Formula	Symmetry	Case	Functional	Result	experiment
LiBa2NS	P4/mmm	-	WC	density of states within about 0.2 eV of the Fermi level 0.178 states/eV per atom	-
wurtzite ZnSe	-	-1% isotropic strain within the (11-20) plane	r2SCAN meta-GGA	calculated smallest direct gap 1.959 eV	unstrained ZnSe (wurtzite, P63mc): band gap 2.79 eV (0 K)
VGeP	I4mm, no. 107	-	N12	bulk modulus 176 GPa	-
CrGe	P213, no. 198	+1% isotropic strain within the (001) plane	r2SCAN meta-GGA	density of states within about 0.2 eV of the Fermi level 0.508 states/eV per atom; spin polarisation near the Fermi level -49.85 %; largest spin moment on one atom 2.073 μB; energy relative to the unstrained cell 2.378 meV/atom; mean in-plane stress, positive in tension 2.818 GPa	-
CsCl-type PdLi	-	+3% biaxial strain in (111), no Poisson relaxation	r2SCAN meta-GGA	calculated band gap 0.00 eV	-
orthorhombic tridymite (SiO2)	C2221, no. 20	+1.6% strain along the [100] axis, no transverse cell relaxation	GGA-PBEsol	energy relative to the unstrained cell 0.750 meV/atom; uniaxial stress, positive in tension 0.994 GPa	-
GeSi2	P-3m1, no. 164	+1% biaxial strain in (0001), no Poisson relaxation	HSE06 hybrid DFT	calculated band gap 1.09 eV	-
GaAl4N2P3	I-4m2	-1.6% biaxial strain in the (001) plane	r2SCAN meta-GGA	volume 15.5 Å³/atom	-